Compound; Theory; Remark; Result
CuSi/a-ZrO2; r2SCAN; "a learned potential made the glass; this method failed a lab check: effective work function on HfO₂"; EWF 4.06 eV
Y3Ge5(001)/cubic La(110) interface; r²SCAN+rVV10; -; "work of separation (WoS) 2.46 J m-2; shortest nearest-neighbour distance across the interface 2.80 Å; contact potential 1.48 eV"